Simulation summary

1. a-Si$_3$N$_4$ with 4.3 NH$_2$/nm² and 4.3 NH/nm², reaction N-H* + WF6 → N-WF5* + HF, cell footprint 1.16 nm², gas pressure set to 10 Pa: transition-state theory on r²SCAN+rVV10 (remark: this method missed its lab check on sticking probabilities; its edge-sharing tetrahedra may be unusually reactive; one patch of a glass that a learned potential made; the saddle may be that of another motion; the slab has a lower form) log k$_b$ (base 10, backward reaction, s⁻¹) at 250 °C 12.5, log10 of the reactive sticking probability at 250 °C -0.2
2. amorphous HfO$_2$ with an unpassivated surface, ligand transfer O* + COCl2 → O-COCl* + Cl*, which hands Cl to a top Hf atom (originally bonded to 5 O), in-plane supercell area: 1.19 nm2: transition-state theory on HSE06-D3(BJ)//r²SCAN+rVV10 (remark: not checked against measurements; one patch of a glass that a learned potential made) log10 of the rate constant (s⁻¹) from the adsorbed state at 150 °C 7.3, log10 of the rate constant (s⁻¹) from the adsorbed state at 250 °C 8.3, log10 of the rate constant (s⁻¹) from the adsorbed state at 350 °C 9.0
3. Zn and Si co-doped wurtzite AlN (8.33% and 8.33% of cation sites, respectively), fully relaxed, single Al$_{40}$Zn$_4$Si$_4$N$_{48}$ SQS: r²SCAN+rVV10 (Z*$_{11}$ + Z*$_{22}$)/2 of N, mean, with axis 3 along c -2.53 e, mean Z*$_{33}$ of N (3 ∥ c) -2.69 e
4. wurtzite Al$_{0.75}$Sc$_{0.25}$N:Zn (12.5% of cation sites) with compensating N vacancies (4.17% of N sites), σ = 0, Al$_{30}$Sc$_{12}$Zn$_6$N$_{46}$ SQS (one configuration), homogeneous P reversal, wurtzite → h-BN-like → inverted wurtzite: DFT (r2SCAN) (remark: not checked against measurements) polarization switching barrier 89.7 meV per formula unit, energy difference between the reversed and initial states at fixed dopant positions 3.8 meV per formula unit
5. layer of adsorbed C5H5 on the Al/Ir-terminated IrAl(110) slab, periodic surface cell of 1.79 square nanometres: optB88-vdW//rev-vdW-DF2 (remark: not checked against measurements) integral formation energy per adsorbate at 0.6 nm⁻², CH$_4$(g)/H$_2$(g) references 4.82 eV, integral formation energy per adsorbate at 1.1 nm⁻², CH$_4$(g)/H$_2$(g) references 4.85 eV, integral formation energy per adsorbate at 1.7 nm⁻², CH$_4$(g)/H$_2$(g) references 4.85 eV, integral formation energy per adsorbate at 2.2 nm⁻², CH$_4$(g)/H$_2$(g) references 4.86 eV, integral formation energy per adsorbate at 2.8 nm⁻², CH$_4$(g)/H$_2$(g) references 5.00 eV, integral formation energy per adsorbate at 3.9 nm⁻², CH$_4$(g)/H$_2$(g) references 5.17 eV
6. amorphous Ga-Zn oxide (Ga:Zn = 2:1), Ga atom (bonded to 4 O; 2.76 Å from the defect) at an O vacancy (charge +2; the missing O was bonded to 3 Ga; nearest metals Ga at 2.2 Å, Ga at 2.2 Å, Ga at 2.8 Å, Ga at 3.3 Å and Zn at 3.4 Å): DFT (r2SCAN) (remark: such values missed their lab check; a learned potential made the glass; includes a lasting rearrangement of the glass) quadrupole interaction constant C_Q of the ⁷¹Ga nucleus 37.6 MHz, η$_Q$ 0.40
7. a-Ta$_2$O$_5$ (4.7 OH/nm²), reaction C2H3O2* + H2O → AcOH + OH* at a full inhibitor layer of acetic acid (bound by AcOH + OH* → C2H3O2* + H2O; 3.9 per nm²), 1.27 nm² periodic slab model: r²SCAN+rVV10 (remark: one patch of a glass that a learned potential made; the reference surface relaxed to a lower form; the slab has a lower form) bond distance of the new O-Ta bond in the final state 1.88 Å
8. an extra Ag atom in hydrogenated amorphous silicon, with 10% H, charge 0, mean over cells' lowest sites: PBEsol on r²SCAN geometries (remark: not checked against measurements; a learned potential made the glass; charge or spin leaves the guest in some cells; the glass settled further in some cells; this method may prefer other sites) insertion energy relative to bulk Ag 0.58 eV, solution energy referenced to the isolated Ag atom -2.51 eV
9. gas-phase dissociative electron attachment e⁻ + RuCpMe(CO) → RuMe(CO)⁻ + Cp: ωB97M-V//ωB97X-D3(BJ) (remark: not checked against measurements; a ground state's spin is unsure) 0 K thermochemical threshold energy 2.65 eV
10. PF2 adsorbed on Ru(0001): RPBE//rev-vdW-DF2 (remark: the same calculation in rev-vdW-DF2 missed its lab check) formation energy w.r.t. HF(g) + PH$_3$(g) + H$_2$(g) -2.04 eV
11. polar orthorhombic (Pca21) Hf0.5Zr0.5O2 with Gd on 6.25% of the cation sites and compensating vacancies on 1.56% of the O sites, (111) film at +3% biaxial strain, one quasi-random Hf15Zr15Gd2O63 cell, single domain, axis 1 the long one and 3 along the polarization as counted from fluorite: DFT (LDA) (remark: not checked against measurements) piezoelectric charge constant d$_{33}$,f of a clamped film, perpendicular to the film plane 2.30 pm/V
12. MnP-type NiSi (space group Pnma), boron interstitial migration, path: the lowest for long-range travel along one line: RPBE (remark: not checked against measurements) barrier height for migration 0.77 eV
13. Pca2_1 ZrO$_2$ (010) slab in vacuum (6 cation layers), polar c axis, coverage of 1 HCl per 27 Å² on each face: r²SCAN+rVV10 (remark: not checked against measurements; sensitive to the arrangement of H; the k-mesh can miss a band edge) E$_{ea}$ relative to the bulk conduction-band edge (mean of both sides) 3.90 eV
14. amorphous In-Ga-Zn oxide (In:Ga:Zn = 3:1:1), In atom (bonded to 6 O at 2.11 to 2.37 Å), defect-free, quenched sample 3: LAK on r²SCAN geometries (remark: such values missed their lab check, which had only other elements; a learned potential made the glass) ¹¹⁵In nuclear quadrupole coupling constant (C_Q) 210 MHz
15. F-adsorbed InP(110) (θ = 1.4 F/nm², initially adsorbate-free surface), in-plane supercell area: 1.47 nm2: r²SCAN+rVV10 pre-modification mean Bader charge of surface P that becomes bonded to 1 added F -0.82 e, average Bader charge on surface P atoms with 1 added F, after surface modification 0.19 e, pre-modification average P–In back-bond distance (bonds that remain unbroken) at surface P sites that bind 1 added F 2.528 Å, ⟨d(P–In)⟩ of the intact back bonds after modification for surface P bonded to 1 of the added F atoms 2.598 Å
16. wurtzite GaN with B on 8.33% of the cation sites, (0001) film at -3% biaxial strain, one quasi-random Ga44B4N48 cell: DFT (PBEsol) (remark: not checked against measurements; functionals disagree widely) electromechanical coupling factor kt² 0.1 %
17. α-cristobalite SiO$_2$(101) with 4.9 Q³ silanols/nm², O atom (in C9H17HfN2O3; bonded to O and C; accepting an H bond from O) of the adsorbed product of the step O-Hf(C5H5)(NMe2)2* + O3 → O-Hf(NMe2)2(C5H5O3)* (earlier: HfCp(NMe2)3 binds at O-H and loses NMe2 as HNMe2), adsorbed at a surface density of 0.61 × 10¹⁴ per cm²: HSE06 ΔSCF on r²SCAN+rVV10 geometries (remark: not checked against measurements; the product may have lower forms; less sure, as electrons probably drifted into a level that the hole pulls down) O 1s binding energy shift relative to O bonded to O in gas-phase O$_3$ -2.44 eV
18. CCN* dissociation into CN* and C* on the Si-terminated NbSi$_2$(10$\bar{1}$2) surface: rev-vdW-DF2 (remark: this method missed its lab check; the surface itself rearranges) activation energy from the adsorbed reactant 1.45 eV
19. interstitial C at the asymmetric 35.4° grain boundary (1 -4 1)/(-11 -4 5) (Σ27) in bcc Mo, site ranked 36 of 67 from the most stable by a learned potential, 0.79 solute atoms per nm²: PBEsol + Landauer transport (remark: the same calculation in r2SCAN missed its lab check on pure metals' clean boundaries) change in specific resistance relative to the clean grain boundary 0.033 fΩ m², resistance–area product (RA) 0.942 fΩ m², average electron reflection coefficient, incident from the (1 $\bar{4}$ 1) grain 54.6 %, average electron reflection coefficient, incident from the ($\bar{1}$1 $\bar{4}$ 5) grain 53.9 %, Landauer conductance divided by cross-sectional area 0.5761 ×10¹⁵ S/m²
20. decomposition of adsorbed SiH$_4$ to adsorbed SiH$_3$ and adsorbed H on silicon-terminated tetragonal MoSi$_2$(112) with 16.9 extra silicon atoms preadsorbed per square nanometer, periodic surface cell of 1.24 square nanometres: harmonic transition-state theory on optB88-vdW//rev-vdW-DF2 (remark: the same calculation in rev-vdW-DF2 missed its lab check on clean surfaces' barriers; the layer has a lower arrangement that the search missed; the surface itself rearranges; counts from the reactant's rearranged layer) log10 of the fraction of gas-phase collisions with the surface that lead to reaction at 300 °C -2.2
21. TaN(001)/a-Al$_2$O$_3$/TaN(001) stack with 4.8 extra O atoms per nm², N atom (bonded to 5 Ta at 2.07 to 2.34 Å; 2.3 Å from the defect's centre; 4.0 Å into the electrode from the electrode's outer plane) at interstitial O (3.3 Å into the electrode from the electrode's outer plane) in a stack: LAK ΔSCF on r²SCAN geometries (remark: atoms' shifts narrowly missed their lab check; one small model of the interface; the stack has a lower, rebuilt form; includes a wider rearrangement of the stack) N 1s BE (vs. E$_F$, calibrated to one measured line) 397.00 eV, N 1s binding energy shift with respect to the average peak position within the electrode without the defect -1.11 eV
22. fluorinated α-Al2O3(0001), with 10.2 F per nm², reaction AlCl3* → Al vacancy + AlCl3(g) at a top Al atom (originally bonded to 3 F and 3 O), in a rebuilt form of the surface, 1.37 nm² cell: RPBE//r²SCAN+rVV10 (remark: not checked against measurements; a state may be metastable; the starting site has a lower form; the surface has many rebuilt forms, and lower ones may exist) ΔE$_{des}$ of the etch product 2.26 eV
23. SiCl$_2$CH$_2$CHCH$_2$* on Co/Si-terminated CoSi(100): rev-vdW-DF2 (remark: this method missed its lab check) E$_f$ (vs. CH$_4$(g), SiH$_4$(g), HCl(g), H$_2$(g)) -1.10 eV
24. defect of charge +2 consisting of holes self-trapped as a peroxide in an amorphous oxide of indium, gallium and zinc in the atomic ratio 4:2:3, average for sites at the top of the valence band: HSE06 (relaxed in HSE06) (remark: a learned potential made the glass; not checked against measurements, and a related check on crystals missed) effective two-electron correlation energy (U_eff) -0.46 eV
25. amorphous HfO2 between Ti3AlC(001) electrodes, Ti atom (bonded to 1 C at 2.06 Å, 1 O at 2.42 Å, 2 Al at 2.65 to 2.85 Å and 1 Hf at 2.84 Å; in the electrode's outer plane) in a stack: DFT (r2SCAN) (remark: one small model of the interface; the stack's own moments are left out) ground-state Bader charge of Ti 0.93 e
26. H adsorbed on clean Pt(111), coverage 5.0 nm⁻², reaction 1/2 H2(g) → H(surface), in-plane supercell area: 0.80 nm2: rev-vdW-DF2//r²SCAN+rVV10 (remark: r2SCAN+rVV10 missed its lab check; r2SCAN+rVV10's magnetism here may be an artefact) mean energy of reaction for building up this coverage from zero -0.46 eV, mean differential reaction energy over the coverage step from 3.7 per nm² to this coverage -0.41 eV
27. an adlayer of atomic Al on Ir(211), 1.09 nm² cell: rev-vdW-DF2 (remark: lies above a mixture of thinner and denser layers in rev-vdW-DF2) work function at an adsorbate density of 9.1 nm⁻² 4.52 eV, mean atoms-in-molecules (Bader) net charge per adsorbate at 9.1 per square nanometre 1.31 e, work function at an adsorbate density of 11.9 nm⁻² 4.35 eV, work function at an adsorbate density of 12.8 nm⁻² 4.34 eV, mean atoms-in-molecules (Bader) net charge per adsorbate at 12.8 per square nanometre 1.18 e
28. 2H-MoTe$_2$, tin incorporated on the tellurium sublattice: DD-RSH-CAM (remark: a charge may not be stable) lowest thermodynamically stable charge state -2 e
29. the gas-phase dissociative electron attachment e⁻ + SiCpCl2 → SiCl2⁻ + Cp: r²SCAN-D4//ωB97X-D3(BJ) (remark: not checked against measurements) 0 K thermochemical threshold energy 0.05 eV
30. Al-to-Ta transfer of CH$_3$CH(CH$_2$)CH$_3$ on Al-terminated Al$_3$Ta(110) (Al(CH$_3$CH(CH$_2$)CH$_3$)3F* + TaF$_4$* → Al(CH$_3$CH(CH$_2$)CH$_3$)2F* + Ta(CH$_3$CH(CH$_2$)CH$_3$)F$_4$*): harmonic transition-state theory on RPBE//rev-vdW-DF2 (remark: the barrier may be too low, as DFT didn't follow the whole path) log10 of the forward reaction rate per site in s⁻¹ at unit coverages and 200 °C -4.3, log10 of the forward reaction rate per site in s⁻¹ at unit coverages and 300 °C -1.5, log10 of the forward reaction rate per site in s⁻¹ at unit coverages and 400 °C 0.6, log10 of the reverse rate coefficient in s⁻¹ per surface site at 300 °C, for unit coverages of the reacting species 0.1
31. Al–N bond cleavage in Al(OH)$_2$(H$_2$O)-NHAl(OH)$_2$(H$_2$O) (AlN cluster model) by two HF molecules in aqueous solution, 3 additional explicit water molecules, 1 M preassociated etchant, incoming ligand binds to the metal first: r²SCAN-D4/SMD//B3LYP-D4 (remark: this method missed its lab check; no saddle was found, so a constrained structure stands in for it; includes the metal's uptake of water; the metal may hold too few waters; forms with a further bridge, which can be much lower, were left out) TS3 free energy vs. free reactants (Al-N bond rupture, 25 °C) -47.8 kJ mol⁻¹
32. ThSi2-type BaGe$_2$ (space group I4$_1$/amd), geometry optimized at the r²SCAN level: r²SCAN + Boltzmann transport with a constant mean free path (remark: this method missed its lab check; the bands' parts of the mean Hall coefficient nearly cancel, so unequal scattering could change even its sign) ordinary Hall effect (OHE) coefficient in a weak a-axis magnetic field at 295 K (negative for electrons) 1.15 ×10⁻¹⁰ m³/C, R$_H$ (ordinary, B → 0, B ∥ c, T = 295 K, negative if electron-like) 6.76 ×10⁻¹⁰ m³/C, ordinary R$_H$ at 295 K (low-field limit, directional average, negative if electron-like) 3.02 ×10⁻¹⁰ m³/C